ωB97X-D3(BJ) predicts that the insertion reaction SiH2I2 + SiF2 → SiHF2SiHI2 in the gas phase has a Si-H distance (reacting bond in the first reactant) of 1.48 Å, a Si-H Mayer bond order (reacting bond in the first reactant) of 0.94 and a Hirshfeld charge on the Si in the first reactant of 0.24 e.